DFT results

[PBEsol on r2SCAN+rVV10 geometries] a free-standing (010) film of 6 cation layers cut from polar orthorhombic (Pca21) HfO2, polar axis c, 2×1 cell, bare, doped with 1 Al for Hf and 1 interstitial H per 53 Å² cell, dopants in the middle layers (remark: not checked against measurements): energy to incorporate Al from α-Al₂O₃ and H₂O while expelling monoclinic HfO₂ = 0.297 eV per Al
[HSE06 ΔSCF] amorphous SiO2 on amorphous InGaZnO4, O atom (bonded to 2 Zn at 1.94 to 2.06 Å, 1 Ga at 1.97 Å and 1 In at 2.14 Å; 2.8 Å from the defect's centre; 3.4 Å into the amorphous InGaZnO4 from the interface) at an O vacancy with added N (charge -1; 0.9 Å into the amorphous InGaZnO4 from the interface) in a stack (remark: atoms' shifts narrowly missed their lab check; one small model of the interface): ΔBE (O 1s, same atom, with defect minus without) = -0.59 eV
[r2SCAN-D4//ωB97X-D3(BJ)] gas-phase oxidative addition WCp2 + PH3 → WH(PH2)Cp2 (remark: the same calculation in ωB97M-V missed its lab check on activation energies; strong spin-orbit coupling is left out): enthalpic barrier at 298 K from infinitely separated reactants along the triplet reaction path = 80.1 kJ mol⁻¹
[RPBE at r2SCAN's lattice] HfZrO4 (Pc), La on Hf's site next to N on O's site, polar orthorhombic phase, Hf and Zr in alternate (001) planes, charge 0, at a 4-fold site of O, C1 symmetry: N–O bond length at the defect = 1.526 angstrom